Calculated properties

Task: estimate the r2SCAN+rVV10 result for hexagonal InSn5Ta2S4 [P-6m2, #187].
Answer: optical transmission window width above the lowest-energy plasmon 0.00 eV, width of the spectral range with hyperbolic behavior 0.46 eV, CIE 1976 a,b chroma 6, L* 86, a* (CIE 1976 L*a*b*) 1 and yellowness (b*) 6

Task: estimate the r2SCAN+rVV10 result for rhombohedral Pd3Sb4S4 [R3, #146].
Answer: cell volume per atom 20.8 Å³/atom